First-principles data

[PBE+U] rutile-type vanadium difluoride, +1% biaxial strain in the (001) plane, other dimensions held (remark: without LO-TO splitting): highest phonon wavenumber at q = 0 (without LO–TO splitting) = 459 cm-1
[BLYP] monoclinic SnPbGe2 (tin lead germanide) (Cm, No. 8) (remark: doubtful: it includes the strain energy of another functional's geometry): E_form = 0.17 eV/atom